Q: What does DFT (PBEsol) give for GeSi2N4 (space group P2_1/m, No. 11)?
A: The volume is 11.1 Å³ per atom.